{"compound": "gas-phase dissociative electron attachment e⁻ + AlCl2(iPr-amd) → AlCl2⁻ + iPr-amd", "system": "iPr-amd: N,N'-diisopropylacetamidinato", "method": "B2GP-PLYP-D3(BJ)//ωB97X-D3(BJ)", "remark": "not checked against measurements", "thermochemical threshold energy at 0 K [eV]": 3.34}
{"compound": "SiO2 on Si0.75Ge0.25(110) strained to Si", "system": "Si dangling bond (backed by three Si, a centre of the Pb family) near the interface, 0.7 Å into the Si0.75Ge0.25 from interface 2, total charge 0, reaction: Si-H + HF → Si-F + H2", "method": "HISS + transition-state theory with a kT/h prefactor", "remark": "one path at one site in one model; an end point may not be fully relaxed; the products have a lower arrangement; not checked against measurements", "log10 of the zero-point-corrected reverse rate per second (at 125 °C)": -3.7, "log10 of the zero-point-corrected reverse rate per second (at 400 °C)": 3.3}
{"compound": "Mo(110) (clean surface)", "system": "O atom (bonded to H and Si, and to Mo of the surface) of intact adsorbed SiMe3(OH), adsorbed at an areal density of 0.89/nm²", "method": "r2SCAN+rVV10", "bond length O-H [Å]": 0.97, "bond length O-Si [Å]": 1.71, "bond length O-Mo (to the surface) [Å]": 2.23, "height above the adsorbate-free surface's top heavy atom [Å]": 2.3}
{"compound": "HfB2", "space_group": "P6/mmm", "system": "Li diffusion by exchange with a vacancy, on the Hf sublattice, in a pair with one Hf vacancy", "method": "PBEsol on r2SCAN geometries", "remark": "not checked against measurements; activation energies built on it missed their lab check", "migration barrier (within the (001) plane) [eV]": 5.03, "upper bound on the migration barrier (in all three dimensions) [eV]": 8.98, "top of the highest hop in which the guest moves (above the lowest guest-vacancy pair) [eV]": 1.47}
{"compound": "periodic bulk crystal of LaF3", "space_group": "P-3c1", "system": "etch reaction LaF3(s) + Htfac(g) → LaF2(tfac)(g) + HF(g) (tfac = trifluoroacetylacetonate)", "method": "rev-vdW-DF2//r2SCAN+rVV10", "remark": "only r2SCAN+rVV10 has a lab check's verdict", "overall reaction energy per atom removed [eV]": 3.58}
{"compound": "SiC", "space_group": "P63mc", "system": "Si on C's site at the threading edge (a-type) dislocation, 4H polytype, Burgers vector 1/3⟨11-20⟩, line along [0001], glide plane (1-100), lowest core structure found, one defect per 10.1 Å of line", "method": "DFT-r2SCAN", "remark": "this method missed its lab check in Si; the clean core has a lower form, which was corrected for; may not be converged with the cell's size; a better reconstructed core would probably bind less", "binding energy to the dislocation (positive if they attract, charge 0) [eV]": 5.67, "binding energy to the dislocation (positive if they attract, charge +1) [eV]": 6.47}
{"compound": "additional cobalt atom in the amorphous GeO2 matrix", "system": "q = +2, mean over supercells", "method": "DFT-r2SCAN", "remark": "a learned potential made the glass", "Bader charge of Co (at the start of migration) [e]": 1.40, "net spin moment (at the start of migration) [μB]": 3, "distance from Co to its nearest atom (at the start of migration) [Å]": 1.97, "strain energy of the glass (at the start of migration) [eV]": 1.78}
{"compound": "Ge-substituted InAlP2 (P-4m2, 6.25% of Al atoms replaced, dopant density 6.8×10²⁰ cm⁻³)", "system": "ordered alloy, periodically repeated neutral dopants, lattice constants fixed at the undoped r2SCAN values, no SOC", "method": "DFT-r2SCAN", "remark": "not checked against measurements; one dopant per cell can't show mixed charge states", "number of free carriers per dopant in the host's bands": 0.00}